ZrSSe [P3m1, no. 156], ε_biax = +3% in the (0001) plane by HSE06+D3(BJ) => calculated electronic band gap 1.52 eV; vs expt.: ZrSSe (P-3m1): band gap 1.46 eV (single crystal, n-type, approximate)
PtNi5 [P-6m2] by WC => calculated electronic band gap 0.00 eV
D03 Fe3Ga [Fm-3m] by DFT (LDA) => calculated electronic band gap 0.00 eV
Cu2GaBS4 [I-4, no. 82], +1.5% [100] uniaxial strain by LC-ωPBE => calculated electronic band gap 7.75 eV
ScAl2Si2 [P-3m1, no. 164] by hybrid DFT (HSE06) => calculated electronic band gap 0.00 eV
SrSeO4 [I41/a] by DFT (r2SCAN) => calculated electronic band gap 4.57 eV
WMoRh2 [I4/mmm] by vdW-DF-cx => calculated electronic band gap 0.00 eV
CdPbAsSb [Cc, no. 9] by DFT (r2SCAN) => calculated electronic band gap 0.00 eV
ordered Mg0.5Zn0.25Cd0.25Se [Cm, no. 8], ε_biax = +3% in the (010) plane by hybrid DFT (HSE06) => calculated electronic band gap 2.25 eV
Rb3CdH5 [I4/mcm, no. 140], ε_biax = +2.4% in the (001) plane by revM06 => calculated electronic band gap 5.66 eV
γ-TeO2 [P212121], +3% shear strain between [010] and [001] by HISS => calculated electronic band gap 4.85 eV; vs expt.: unstrained TeO2 (α, P41212): optical gap 3.75 eV
ordered AuBr0.5I0.5 [P-421m, no. 113], under 2 GPa by HSE06+D3(BJ) => calculated electronic band gap 2.13 eV
PdAg [Pm-3m, no. 221] by hybrid DFT (HSE06) => calculated electronic band gap 0.00 eV
ordered Mg0.5Hg0.5SiSb2 [I-4, no. 82] by DFT (LDA) (remark: doubtful: the gap is so narrow that the bands may be crossed or inverted) => calculated electronic band gap 0.05 eV
lanthanum arsenate [I41/amd, no. 141], using the InAsO4 cell parameters by hybrid DFT (HSE06) => calculated electronic band gap 7.09 eV
corundum V2O3 [R-3c], +1% biaxial strain in the (11-20) plane by hybrid DFT (HSE06) (remark: doubtful: it relaxed to a cell whose proportions differ from the given one's by over 8%) => calculated electronic band gap 1.13 eV; vs expt.: unstrained V2O3 (phase not stated): band gap 0.6 eV (approximate, insulating phase below about 150 K)